Calculated properties

MN15-L run on Ni3IrZr2Si4 (P-4m2), (001) in-plane biaxial strain of +1% finished: density of states within about 0.2 eV of the Fermi energy = 0.362 states/eV per atom
PBEsol run on Ni5Co2Mn (Cmmm) finished: density of states within about 0.2 eV of the Fermi energy = 1.189 states/eV per atom, DOS spin polarization near EF = -38.98 %, maximum atom-resolved spin moment = 2.859 μB
r²SCAN run on InTi5 (Cmmm) finished: density of states within about 0.2 eV of the Fermi energy = 1.274 states/eV per atom
PBEsol+SOC run on UPSe (P4/nmm) (remark: doubtful) finished: density of states within about 0.2 eV of the Fermi energy = 1.556 states/eV per atom, maximum atom-resolved spin moment = 1.464 μB, magnitude of the largest atomic orbital magnetic moment = 1.983 μB [measured: ordered moment 1.4 μB (ZrSiS type, for U)]
rSCAN run on Ga5Ni2RhRu2 (R-3m), +1% strain along [0001], no Poisson relaxation finished: density of states within about 0.2 eV of the Fermi energy = 0.393 states/eV per atom
mBEEF run on CuPtCe2Mg4 (Amm2), [100], [010] shear strain component = +3.38% finished: density of states within about 0.2 eV of the Fermi energy = 0.745 states/eV per atom, DOS spin polarization near EF = 36.59 %, maximum atom-resolved spin moment = 1.040 μB
r²SCAN+rVV10 run on Ni2Co7 (Immm) finished: density of states within about 0.2 eV of the Fermi energy = 0.811 states/eV per atom, DOS spin polarization near EF = -67.62 %, maximum atom-resolved spin moment = 1.971 μB
optB88-vdW run on TaNbN2 (P-3m1), -0.75% biaxial strain in the (11-20) plane finished: density of states within about 0.2 eV of the Fermi energy = 0.286 states/eV per atom, Fermi-surface average of vF = 4.138 10⁵ m/s, energy difference ΔE with respect to the unstrained lattice = 2.178 meV per atom, mean biaxial stress (tension positive) = -4.362 GPa
WC run on InTiF6 (R-3) finished: density of states within about 0.2 eV of the Fermi energy = 0.654 states/eV per atom, DOS spin polarization near EF = 96.92 %, maximum atom-resolved spin moment = 0.622 μB
PBEsol run on Ga2Ni4YLa (P-6m2), (0001) in-plane biaxial strain of +3.6% finished: density of states within about 0.2 eV of the Fermi energy = 0.603 states/eV per atom, energy difference ΔE with respect to the unstrained lattice = 27.72 meV per atom, mean biaxial stress (tension positive) = 7.224 GPa
PBEsol run on Bi5As4Se (Immm), at the lattice parameters of Bi5As4Te finished: density of states within about 0.2 eV of the Fermi energy = 0.372 states/eV per atom
LDA run on Sn2S3Te (P3m1), +3% uniaxial strain along [1-100] finished: density of states within about 0.2 eV of the Fermi energy = 0.256 states/eV per atom
LDA run on Li2IrMg (P4/mmm) (remark: doubtful) finished: density of states within about 0.2 eV of the Fermi energy = 0.448 states/eV per atom, Fermi-surface average of vF = 5.607 10⁵ m/s
vdW-DF-cx run on Hg2Pd4Mg3 (P-3m1) finished: density of states within about 0.2 eV of the Fermi energy = 0.355 states/eV per atom
PBEsol run on NiLaAs (P63/mmc) finished: density of states within about 0.2 eV of the Fermi energy = 0.429 states/eV per atom
rVV10 run on Ga2CuS4 (P-3m1), at the lattice parameters of CrGa2S4 finished: density of states within about 0.2 eV of the Fermi energy = 0.417 states/eV per atom
HSE06 run on Sc2Se (P-3m1) finished: density of states within about 0.2 eV of the Fermi energy = 0.684 states/eV per atom
HISS run on CuPtBa2 (R3m) finished: density of states within about 0.2 eV of the Fermi energy = 0.718 states/eV per atom, Fermi-surface average of vF = 4.044 10⁵ m/s
PBEsol run on MnPt6In (P4/mmm), +1.8% shear strain between [110] and [001] finished: density of states within about 0.2 eV of the Fermi energy = 0.766 states/eV per atom, DOS spin polarization near EF = 14.99 %, maximum atom-resolved spin moment = 3.622 μB, energy difference ΔE with respect to the unstrained lattice = 1.434 meV per atom, shear stress = 1.685 GPa
PBEsol run on CoPt7 (I4/mmm) finished: density of states within about 0.2 eV of the Fermi energy = 1.381 states/eV per atom, DOS spin polarization near EF = -22.50 %, maximum atom-resolved spin moment = 2.022 μB
rev-vdW-DF2 run on Sc2SnTe4 (R-3m) finished: density of states within about 0.2 eV of the Fermi energy = 0.896 states/eV per atom, E − E(I-4m2) = 493.1 meV per atom
LDA run on Au5La (P6/mmm), at the lattice parameters of PuAu5 finished: density of states within about 0.2 eV of the Fermi energy = 0.507 states/eV per atom
LDA run on Al2SiO (I-42d) finished: density of states within about 0.2 eV of the Fermi energy = 0.077 states/eV per atom
LDA run on PdSnBiSb (Pm) finished: density of states within about 0.2 eV of the Fermi energy = 0.355 states/eV per atom
vdW-DF run on HfZnBi (I4/mmm), +4.5% shear strain between [110] and [001] finished: density of states within about 0.2 eV of the Fermi energy = 0.456 states/eV per atom
rev-vdW-DF2 run on PdSrSi2 (Cmcm) finished: density of states within about 0.2 eV of the Fermi energy = 0.443 states/eV per atom
r²SCAN run on TiPdGe (P-62m) finished: density of states within about 0.2 eV of the Fermi energy = 0.471 states/eV per atom
WC run on BiHfCa2O6 (R3), +3% strain along [1-100], no Poisson relaxation finished: density of states within about 0.2 eV of the Fermi energy = 0.382 states/eV per atom
AM05 run on MgLa2Zn3 (P4/mmm), +1.5% shear strain between [110] and [001] finished: density of states within about 0.2 eV of the Fermi energy = 0.828 states/eV per atom
r²SCAN run on Zr8Y (P6/mmm) finished: density of states within about 0.2 eV of the Fermi energy = 0.656 states/eV per atom
optPBE-vdW run on Al5PtCo2 (I4/mmm) finished: density of states within about 0.2 eV of the Fermi energy = 0.531 states/eV per atom, GH = 49.58 GPa, Hill-averaged Young's modulus = 133.2 GPa, stiffness matrix element C11 = 238.8 GPa, stiffness matrix element C12 = 80.76 GPa, stiffness matrix element C13 = 126.0 GPa
r²SCAN run on NaCl-type ThS finished: density of states within about 0.2 eV of the Fermi energy = 0.625 states/eV per atom